{"compound": "amorphous InGaZnO₄ surface with an OH density of 6.9 nm⁻²", "system": "reaction Ru(dmbd)(CO)3 → Ru(dmbd)(CO)2* + CO (Ru(dmbd)(CO)3 = tricarbonyl(2,3-dimethylbutadiene)ruthenium), surface cell area 1.16 nm²", "method": "r²SCAN+rVV10", "remark": "one patch of a glass that a learned potential made; the slab has a lower form", "d_TS(Ru–O) of the bond formed in the reaction [angstrom]": 2.63, "Ru–C separation at the saddle point for the bond that breaks [angstrom]": 2.41, "lower bound on ν_imag of the transition state [cm^-1]": 141, "ZPE(TS) − ZPE(separated reactants) [eV]": -0.02}
{"compound": "bare TiN(100)", "system": "reaction Y(MeCp)3 → C18H20Y* + H* (by C-H scission, on the surface's metal atoms; Y(MeCp)3 = tris(methylcyclopentadienyl)yttrium), 1.16 nm² cell", "method": "r²SCAN+rVV10", "remark": "this method missed its lab check on barriers", "activation energy E_a referenced to the adsorbed state [eV]": 1.07, "ΔE_TS (vs. separated reactants) [eV]": -0.07}
{"compound": "methylated a-SiO₂ representing SiOCH, with surface densities of 2.8 nm⁻² for Si-CH₃ and 1.4 nm⁻² for OH", "system": "bis(N,N'-diisopropylacetamidinato)cobalt adsorbed on a full inhibitor layer of (dimethylamino)trimethylsilane (bound by SiMe3(NMe2) + H* → SiC3H9* + C2H7N; 0.7 per nm²), surface cell area 1.45 nm²", "method": "optB88-vdW//r²SCAN+rVV10", "remark": "not checked against measurements; one patch of a glass that a learned potential made; the slab may have a lower form", "molecular ΔE_ads (negative for binding) [eV]": -1.22}
{"compound": "4H-SiC(0001), with one H on each top Si atom", "system": "reaction Si-H* + Hf(NEtMe)4 → Si-NEtMe* + HfH(NEtMe)3 (Hf(NEtMe)4 = tetrakis(ethylmethylamido)hafnium), 1.56 nm² cell", "method": "rev-vdW-DF2//r²SCAN+rVV10", "remark": "r2SCAN+rVV10 missed its lab check on barriers; a lower path may exist; on the hexagonally stacked one of this polytype's two terraces", "activation energy E_a referenced to the adsorbed state [eV]": 2.63, "ΔE_TS (vs. separated reactants) [eV]": 2.00}
{"compound": "bare Ru(0001) surface", "system": "tetrakis(dimethylamido)hafnium adsorbed on a full inhibitor layer of benzenethiol (bound by PhSH → C6H5S* + ½ H2; 1.9 per nm²), surface cell area 1.57 nm²", "method": "rev-vdW-DF2//r²SCAN+rVV10", "remark": "not checked against measurements", "molecular ΔE_ads (negative for binding) [eV]": -0.73}
{"compound": "AlN(0001), with NH2 on three in four of the top Al atoms and NH3 on the rest, carrying the product of Mo(cht)(CO)3 → Mo(cht)(CO)2* + CO", "system": "reaction Mo(cht)(CO)2* + H2 → Mo(cht)(CO)2(H2) (which leaves the surface), 1.00 nm² cell, gas at 10 Pa", "method": "transition-state theory on ωB97M-V//r²SCAN+rVV10", "remark": "not checked against measurements; a higher saddle may lie on the way; an unconfirmed saddle; the polar slab has an unscreened field", "log10 of the site-normalized net reaction rate in s⁻¹ at 150 °C, with competing channels neglected": -3.7, "log10 of the site-normalized net reaction rate in s⁻¹ at 250 °C, with competing channels neglected": -2.2, "log10 of the site-normalized net reaction rate in s⁻¹ at 350 °C, with competing channels neglected": -1.1, "log10 of the site-normalized net reaction rate in s⁻¹ at 450 °C, with competing channels neglected": -0.4}
{"compound": "amorphous MoO₃ with 4.1 OH/nm² (model of the native oxide on Mo)", "system": "H2O adsorbed on a full inhibitor layer of pyridine (bound by pyridine → C5H4N* + H*; 2.0 per nm²), surface cell area 1.46 nm²", "method": "transition-state theory on optB88-vdW//r²SCAN+rVV10", "remark": "r2SCAN+rVV10 missed its lab check on layers' densities and losses; a structure isn't fully relaxed; its electronic state is in doubt; one patch of a glass that a learned potential made", "activation energy for molecular desorption from the Arrhenius equation at 250 °C [eV]": 0.41, "log10 of the rate coefficient for molecular desorption in s⁻¹ at 150 °C": 10.8, "log10 of the rate coefficient for molecular desorption in s⁻¹ at 250 °C": 11.8, "log10 of the rate coefficient for molecular desorption in s⁻¹ at 350 °C": 12.4, "log10 of the rate coefficient for molecular desorption in s⁻¹ at 450 °C": 12.8}
{"compound": "bare W(110) surface", "system": "reaction Mo(NMe2)4 → C8H23MoN4* + H* (by C-H scission; Mo(NMe2)4 = tetrakis(dimethylamido)molybdenum) at a full inhibitor layer of aniline (bound by aniline → C6H6N* + ½ H2; 2.7 per nm²), less one molecule per cell,, surface cell area 1.48 nm²", "method": "r²SCAN+rVV10", "remark": "an unconfirmed saddle", "reacting C···H separation at the transition state [angstrom]": 1.51, "reacting H···W separation at the transition state [angstrom]": 1.83, "reacting C···W separation at the transition state [angstrom]": 2.56}
{"compound": "bare Mo(110) surface", "system": "reaction Mo(MeCp)(CO)2(NO) → O* + C8H7MoNO2* (Mo(MeCp)(CO)2(NO) = dicarbonyl(methylcyclopentadienyl)(nitrosyl)molybdenum) at a full inhibitor layer of aniline (bound by aniline → C6H6N* + ½ H2; 2.6 per nm²), 10 Pa gas pressure, 1.54 nm² cell", "method": "transition-state theory on r²SCAN+rVV10", "remark": "not checked against measurements; other bonds change too; the inhibitors move aside, over an unknown barrier; with estimated vibrations", "Arrhenius activation energy of the reaction from the adsorbed state at 250 °C [eV]": 0.18, "log10 of the attempt frequency for reaction from the adsorbed state in s⁻¹ at 250 °C": 9.6, "log10 of the rate constant from the adsorbed state in s⁻¹ at 250 °C": 7.9, "log10 of the forward turnover frequency in s⁻¹ at 250 °C, neglecting the reverse reaction": 0.2}
{"compound": "hydroxylated monoclinic HfO2(-111), with 2.3 terminal OH and 2.3 bridging OH per nm²", "system": "reaction MoCl5 → MoCl4* + Cl* at a full inhibitor layer of aniline (bound by aniline + OH* → C6H6N* + H2O; 4.6 per nm²), 1.31 nm² cell, gas at 10 Pa", "method": "transition-state theory on rev-vdW-DF2//r²SCAN+rVV10", "remark": "not checked against measurements; from a constrained structure, not a true saddle; with estimated vibrations", "log10 of the rate constant from the adsorbed state in s⁻¹ at 400 °C": -34.4}
{"compound": "amorphous Si₃N₄ surface with 4.3 NH₂ nm⁻² and 4.3 NH nm⁻²", "system": "bis(ethylcyclopentadienyl)ruthenium adsorbed on a full inhibitor layer of (3-aminopropyl)triethoxysilane (bound by APTES → SiC9H22NO3* + H*; 1.7 per nm²), less one molecule per cell,, surface cell area 1.16 nm²", "method": "HSE06-D3(BJ)//r²SCAN+rVV10", "remark": "not checked against measurements; one patch of a glass that a learned potential made; the slab has a lower form", "molecular ΔE_ads (negative for binding) [eV]": -1.26}
{"compound": "clean (110)-oriented NiAl surface", "system": "reaction [C4H9S]* + MoO2Cl2 → Cl* + [C4H9S]MoO2Cl at a full inhibitor layer of butanethiol (bound by BuSH → C4H9S* + ½ H2; 6.5 per nm²), surface cell area 0.92 nm²", "method": "r²SCAN+rVV10", "remark": "not checked against measurements", "energy of the separated products relative to the separated reactants [eV]": 0.34}